At the HISS level, C on Si's site with added H near the interface of SiO2 on Si0.75Ge0.25(001) strained to Si (3.5 Å into the Si0.75Ge0.25 from interface 1) (remark: one site in one model; the same calculation in HSE06 missed its lab check) shows a transition level above valence band of Si0.75Ge0.25 (+1/0) of 0.02 eV and a transition level above valence band of Si0.75Ge0.25 (0/-1) of 0.92 eV. According to DFT (r2SCAN), the Ge interstitial near the interface between HfO2/SiO2 and Si0.75Ge0.25(001) strained to Si (2.3 Å into the amorphous SiO2 from interface 4, the lower (001) face of Si0.75Ge0.25 against SiO2, bonded to 3 O at charge +2, bonded to 1 H + 1 O + 1 Si at charge 0) (remark: one site in one model; one charge is only metastable; the defect moves or rebonds away from this site; the same calculation in HSE06 missed its lab check) has a transition level above valence band of Si0.75Ge0.25 (+2/0) of -0.70 eV and a transition level above valence band of Si0.75Ge0.25 (+1/0) of -1.04 eV. According to hybrid DFT (HSE06), B on Si's site with added H near the interface of pseudomorphic Si0.75Ge0.25 on Si(001) (3.4 Å into the Si from interface 1) (remark: one site in one model; a metastable level; the passivant doesn't stay bonded at the defect; this method missed its lab check) has a transition level above valence band of Si0.75Ge0.25 (-1/-2) of 0.46 eV.